1. (001)-oriented rock-salt MgO/BeO superlattice, 4 and 2 cation planes in turn, stress-free, space group Pmn21, pseudocubic axes a ≤ b: r2SCAN+rVV10 (remark: not checked against measurements; the rock-salt cell is probably only metastable) mean Mg polar displacement along the a axis 0.114 Å, mean Mg polar displacement ⟨u$_b$⟩ 0.114 Å, mean Mg polar displacement ⟨u$_c$⟩ 0.000 Å, formal-charge ionic polarization 53.9 μC/cm2
2. rock-salt MgO with 2 Be for Mg in 16 formula units, one quasi-random cell, (001) film clamped to the lattice of NbN, space group P1, pseudocubic axes a ≤ b: r2SCAN+rVV10 (remark: not checked against measurements; includes local shifts around the defects) mean Mg polar displacement along the a axis 0.040 Å, mean Mg polar displacement ⟨u$_b$⟩ 0.053 Å, mean Mg polar displacement ⟨u$_c$⟩ 0.015 Å, formal-charge ionic polarization 22.0 μC/cm2